Simulation summary

According to r²SCAN+rVV10, olivine-type Ca2SnS4(010) surface has a surface energy of 0.66 J m-2. At the r²SCAN+rVV10 level, LiVO2(OH)2(10-1) surface (space group C2) shows a surface energy of 0.36 J m-2. According to r²SCAN+rVV10, ZnGa2SnN4(010) surface (space group Pmn21) has a surface energy of 1.96 J m-2. At the r2SCAN meta-GGA level, Nd2GaAlO6(010) surface (space group P21/c) shows a surface energy of 1.56 J m-2. At the r2SCAN meta-GGA level, the (101) surface of Zn4PS2I (space group I-4) shows a surface energy of 0.54 J m-2. At the r2SCAN meta-GGA level, Mo4Si7(104) surface (space group P-4c2) shows a surface energy of 1.84 J m-2. According to r2SCAN meta-GGA, YIrZn(021) surface (space group Cmcm) has a surface energy of 1.35 J m-2. According to r²SCAN+rVV10, Sc2NiBi2(01-15) surface (space group R3m) (no spin) has a surface energy of 1.21 J m-2. According to r2SCAN meta-GGA, the (21-31) surface of CaW6O12 (space group R-3) (remark: perhaps lowered by a distortion) has a surface energy of 1.41 J m-2. At the r2SCAN meta-GGA level, WPd3(30-31) surface (space group P63/mmc) shows a surface energy of 1.99 J m-2. According to DFT-LDA, β-NaFeO2-type magnesium silicon nitride(210) surface has a surface energy of 2.35 J m-2. According to r2SCAN meta-GGA, RhSnCl5(100) surface (space group P21/c) has a surface energy of 0.02 J m-2. At the r2SCAN meta-GGA level, the (001) surface of BaLa2Ir2H12Te (space group C2/m) shows a surface energy of 0.35 J m-2. At the r2SCAN meta-GGA level, the (100) surface of RbPb26Se26F (space group Fm-3m) shows a surface energy of 0.21 J m-2. According to r2SCAN meta-GGA, IrCuBe2(210) surface (space group Fm-3m) has a surface energy of 2.25 J m-2. At the r2SCAN meta-GGA level, BeGa2O4(201) surface (space group Pnma) shows a surface energy of 1.62 J m-2. At the r2SCAN meta-GGA level, the (10-10) surface of Al4Mo2O9 (space group P-3c1) shows a surface energy of 2.48 J m-2. At the r2SCAN meta-GGA level, Mn2CoAs3(01-11) surface (space group P-3m1) shows a surface energy of 1.04 J m-2. According to r2SCAN meta-GGA, CsCa3O(001) surface (space group P4/nmm) has a surface energy of 0.07 J m-2. According to r²SCAN+rVV10, the (001) surface of BaPbTe2 (space group I41/amd) has a surface energy of 0.34 J m-2. At the DFT (PBEsol) level, the (0001) surface of Zr3As2N2 (space group P-3m1) shows a surface energy of 0.20 J m-2. At the r2SCAN meta-GGA level, CuAl2VN4(112) surface (space group I-42m) shows a surface energy of 2.31 J m-2. According to r2SCAN meta-GGA, Tm2CuAl(102) surface (space group P4/mmm) has a surface energy of 1.22 J m-2. At the r2SCAN meta-GGA level, the (0001) surface of layered LiCrO2 (space group R-3m) shows a surface energy of 1.17 J m-2. At the r2SCAN meta-GGA level, Pt2Sb3(11-26) surface (space group R-3) shows a surface energy of 0.64 J m-2. At the r2SCAN meta-GGA level, the (130) surface of BaCe2O4 (space group Cmcm) shows a surface energy of 0.65 J m-2. At the r²SCAN+rVV10 level, LaCu3(0001) surface (space group R-3m) shows a surface energy of 1.29 J m-2. According to r²SCAN+rVV10, the (10-14) surface of Pd3Cu2Au4Sn (space group R-3m) (remark: perhaps lowered by a distortion) has a surface energy of 1.48 J m-2. At the r²SCAN+rVV10 level, Ba2LaTh2Sb3S2(001) surface (space group I4/mmm) shows a surface energy of 0.44 J m-2. According to r²SCAN+rVV10, the (120) surface of Pb7SnTe8 (space group P-1) has a surface energy of 0.32 J m-2. At the r2SCAN meta-GGA level, the (10-10) surface of AlTaN2 (space group P63/mmc) shows a surface energy of 2.42 J m-2. At the DFT (PBEsol) level, the (310) surface of Sc3Ni6Si2 (space group Im-3m) (no spin) shows a surface energy of 2.23 J m-2.